{"compound": "TiLi2TeO6", "space_group": "Pnn2", "method": "DFT (r2SCAN)", "V/N [Å3/atom]": 10.4}
{"compound": "nickel phosphide (NiP8)", "space_group": "C2/m", "method": "DFT (r2SCAN)", "V/N [Å3/atom]": 18.0}
{"compound": "Ra-Ba-Pt compound Ra3BaPt2", "space_group": "P-3m1", "method": "DFT (r2SCAN)", "V/N [Å3/atom]": 48.6}
{"compound": "LuPbBi", "space_group": "P4/nmm", "method": "r²SCAN+rVV10", "V/N [Å3/atom]": 28.6}